DFT results

We ran r2SCAN on cubic LiCu$_3$TiSe$_4$ [#215] and found that its Pugh's ratio B/G is 2.21, its P-wave velocity V$_P$ is 3.96 km/s, its transverse acoustic velocity is 2.10 km/s, its average elastic wave velocity v$_m$ is 2.35 km/s, its T$_D$ is 255 K and its minimum phonon thermal conductivity is 0.60 W m-1 K-1.

When triclinic KSnF$_3$ [#2] is calculated with r2SCAN, the fluorine 2p occupation number per atom is 5.7 and the normalized first moment of the occupied F 2p projected density of states about the VBM is -3.85 eV.

When Bi2MgTiO6 [P1] is calculated with HSE06, the calculated band gap is 3.34 eV.

When trigonal Cs$_3$TlMo$_2$O$_8$ [#164] is calculated with HSE06, the calculated E$_g$^dir is 5.14 eV, the calculated SOC-corrected band gap is 4.87 eV and the calculated smallest direct gap including spin–orbit coupling (SOC) is 4.88 eV.